According to DFT (r2SCAN), ZrPd5 in Cmmm has a crystal density of 10.99 g/cm^3, a ΔE vs. competing phases of -15 meV atom⁻¹, a cohesive energy of 4.98 eV/atom and an electronic density of states at the Fermi level N(EF) of 0.30 per eV per atom.
At the DFT (r2SCAN) level, LuAuO2 in P63/mmc shows a crystal density of 10.74 g/cm^3, a ΔE vs. competing phases of 57 meV atom⁻¹ and a cohesive energy of 5.78 eV/atom.
According to r²SCAN+rVV10, antiperovskite Y3AlC has a crystal density of 4.38 g/cm^3, a ΔE vs. competing phases of -92 meV atom⁻¹, a cohesive energy of 5.44 eV/atom and an electronic density of states at the Fermi level N(EF) of 0.09 per eV per atom.
According to DFT (r2SCAN), RbNaNb2O6 in Pm has a crystal density of 4.95 g/cm^3.
At the r²SCAN+rVV10 level, K3PtAu2 in Cmcm shows a crystal density of 6.03 g/cm^3, a ΔE vs. competing phases of 128 meV atom⁻¹, a cohesive energy of 2.88 eV/atom and an electronic density of states at the Fermi level N(EF) of 0.29 per eV per atom.
According to DFT (r2SCAN), ZrAsSe in P4/nmm has a crystal density of 6.83 g/cm^3, a ΔE vs. competing phases of 89 meV atom⁻¹, a cohesive energy of 4.89 eV/atom and an electronic density of states at the Fermi level N(EF) of 0.36 per eV per atom.
According to DFT (r2SCAN), K2TlAgF4 in P4/mmm has a crystal density of 5.27 g/cm^3 and a cohesive energy of 3.45 eV/atom.
According to DFT (r2SCAN), LaRuIrBe2 in I-4m2 has a crystal density of 8.97 g/cm^3, a ΔE vs. competing phases of 116 meV atom⁻¹, a cohesive energy of 5.45 eV/atom and an electronic density of states at the Fermi level N(EF) of 0.25 per eV per atom.
According to DFT (r2SCAN), CaLuRhPt in F-43m has a crystal density of 10.98 g/cm^3, a cohesive energy of 5.28 eV/atom and an electronic density of states at the Fermi level N(EF) of 0.41 per eV per atom.
At the DFT (r2SCAN) level, TiMoRu2As2 in R3m shows a crystal density of 8.21 g/cm^3 and a cohesive energy of 5.28 eV/atom.
According to DFT (r2SCAN), CaGa2SiO6 in C2 has a crystal density of 4.52 g/cm^3, a ΔE vs. competing phases of 14 meV atom⁻¹ and a cohesive energy of 5.63 eV/atom.
According to r²SCAN+rVV10, SrY2Te3Se3 in Pmmn has a crystal density of 5.98 g/cm^3, a ΔE vs. competing phases of 69 meV atom⁻¹, a cohesive energy of 4.53 eV/atom and an electronic density of states at the Fermi level N(EF) of 0.14 per eV per atom.